Calculated properties

H-passivated Si(100)-(2×1), each dimer atom bonded to one H, reaction Si-H* + Ti(NMe2)4 → Si-Ti(NMe2)3* + HNMe2 (ligand exchange on a hydrogen-ended surface), in-plane supercell area 1.18 nm² by transition-state theory on rev-vdW-DF2//r²SCAN+rVV10 (remark: not checked against measurements; a lower path may exist) -> common logarithm of the rate constant in s⁻¹ for the adsorbed reactant to cross the barrier at 100 °C 5.2, common logarithm of the rate constant in s⁻¹ for the adsorbed reactant to cross the barrier at 200 °C 6.9, common logarithm of the rate constant in s⁻¹ for the adsorbed reactant to cross the barrier at 300 °C 7.9, common logarithm of the rate constant in s⁻¹ for the adsorbed reactant to cross the barrier at 400 °C 8.7